Calculated properties

[PBEsol on r²SCAN+rVV10 geometries] a shorted capacitor of polar (Pca21) Hf0.5Zr0.5O2 (001) between Si-ended CoSi2(001) electrodes, 8 cation planes thick, ordered alloy, fluorite-type CoSi2 strained to fit the film, abrupt single-domain model, polarization counted from cubic fluorite, with 1/2 O removed and 1/2 F added for each outermost cation at its top interface, polarized away from the top interface (remark: not checked against measurements; the electrode is strained by up to 5.1%; includes any change in the interface's reconstruction): energy change from the stoichiometric interface (relative to O2 and F2 at 0 K, uncorrected) = 0.60 eV per O replaced
[PBEsol with a finer k-mesh on r²SCAN+rVV10 geometries] Pca2_1 Hf₀.₅Zr₀.₅O₂(001) ferroelectric capacitor with RuAl(110) top and bottom electrodes in short circuit, 8 cation planes thick, ordered alloy, CsCl-type RuAl strained to fit the film, abrupt single-domain model, polarization counted from cubic fluorite, with 1/2 O removed and 1/2 N added for each outermost cation at its top interface, polarized away from the top interface (remark: not checked against measurements; includes any change in the interface's reconstruction): energy change from the stoichiometric interface (relative to O2 and N2 at 0 K, uncorrected) = 2.30 eV per O replaced
[RPBE on r²SCAN+rVV10 geometries] Pca2_1 Hf₀.₅Zr₀.₅O₂(111) ferroelectric capacitor with Ir(111) electrodes under short-circuit boundary conditions, 6 cation planes thick, ordered alloy, fcc Ir strained to fit the film, abrupt single-domain model, polarization counted from cubic fluorite, with 1/2 O removed and 1/2 N added for each outermost cation at its top interface, polarized away from the top interface (remark: not checked against measurements; includes any change in the interface's reconstruction): energy change from the stoichiometric interface (relative to O2 and N2 at 0 K, uncorrected) = 2.57 eV per O replaced
[r²SCAN+rVV10] (001)-oriented polar orthorhombic HfO₂ (space group Pca2_1) between short-circuited (110)-oriented tungsten electrodes, 8 cation monolayers, bcc W strained onto the film, atomically abrupt single-domain film, P referred to the centrosymmetric cubic fluorite structure, at the upper interface 1/2 O removed and 1/2 N added per outermost cation, P pointing to the upper interface (remark: not checked against measurements; includes any change in the interface's reconstruction): energy change from the stoichiometric interface (relative to O2 and N2 at 0 K, uncorrected) = 2.22 eV per O replaced